Formula; Symmetry; Case; Method; Remark; Formation energy [eV]
Sc₅AlN₆; Pmmm; neutral Sc vacancy (site 3 of 3), 48-atom cell, from the pure elements; DFT (LDA); doubtful: it includes the strain energy of another functional's geometry; 9.9
SnSTe; C2; neutral H in an interstitial position, 24-atom cell, from the pure elements; PET-OMAD-S (machine-learned potential); -; 0.2